Within DFT-PBEsol, Sc4GaN5 (I-4m2) (with the lattice vectors of In4GaN5) is found to have a bulk modulus B of 115 GPa.